Compound	Symmetry	Method	Formation energy per atom [eV/atom]	measured
Na5NdO4	Immm	r2SCAN meta-GGA	-1.91	-
Hf2GaAs3	P-4m2	r2SCAN+rVV10	-0.84	-
Pd6Ge2Bi	P-62m	r2SCAN+rVV10	-0.44	-
Ba4Zn4Ge19	I-42m	r2SCAN meta-GGA	-0.30	-
ZnWN2	P63/mmc	r2SCAN meta-GGA	-0.41	-
ErNiAl4Ge2	R-3m	DFT-LDA	-0.53	-
BiTi6S13Cl	R3	HSE06+D3	-1.25	-
ZrFeSi2	Pbam	r2SCAN meta-GGA	-0.60	-
pyrochlore Bi2Zr2O7	-	r2SCAN meta-GGA	-2.55	-
LiB	P63/mmc	r2SCAN+rVV10	-0.22	-
pyroxmangite (MnSiO3)	-	r2SCAN+U	-2.71	MnSiO3 (rhodonite, P-1): formation enthalpy = -1320.9 kJ/mol (298.15 K)
CuNb8Si2S16F6	R3m	vdW-DF3-opt2	-1.57	-